Calculated properties

Formula, Theory, Remark, Result
Fm-3m NaI(100) on Fm-3m LuN(100), r²SCAN+rVV10, -, ideal work of separation 0.320 J/m^2; shortest distance across the interface 3.45 angstrom; interface dipole potential -0.142 eV
junction between Ge and In0.1875Al0.625Ga0.1875P grown on Ge(110), HSE06+SOC, this method failed a lab check: barrier for electrons, conduction band offset ΔEc (positive if lower in Ge) 0.0921 eV
hexagonal LaGa2(10-12)/cubic NaBr(100) stack, r²SCAN+rVV10 with HSE06 band edges, this method failed a lab check: a barrier's change between two metals on one substrate, Schottky barrier height for electrons 0.129 eV; Schottky barrier height for holes 5.21 eV
Ti3SiC2 on top of In2AsP(001), r²SCAN with HSE06 band edges, this method failed a lab check: a barrier's change between two contacts on one III–V crystal; this method failed a lab check: a barrier's change between two nitrides or other such compounds on Si or Ge, Schottky barrier height for electrons -0.197 eV; Schottky barrier height for holes 0.948 eV
TiO2(110) [P42/mnm]/orthorhombic BaZnOS(110), r²SCAN+rVV10, -, ideal work of separation 1.68 J/m^2; shortest distance across the interface 1.93 angstrom; interface dipole potential 1.37 eV
"tetragonal CrO2(110)/TiO2(110) [P42/mnm], lattice match 2", r²SCAN+rVV10, -, shortest distance across the interface 1.91 angstrom; interface dipole potential -0.726 eV
Sr5Si3 on top of Si(100), r²SCAN, -, interfacial energy 0.216 J/m^2
"fcc Al(111)/rhombohedral BaSnF6(10-10), lattice match 4", r²SCAN+rVV10, -, shortest distance across the interface 1.97 angstrom; interface dipole potential 0.475 eV